Calculated properties

At the MACE-MPA-0 (machine-learned potential) level, neutral Ni on the Pt site in PtNiSi2 (space group P4mm) (32-atom cell, from the pure elements) shows a formation energy of 0.3 eV.
At the PW91 level, boron nitride (BN) (space group P-6m2) shows a conduction-band effective mass of 0.85 m0.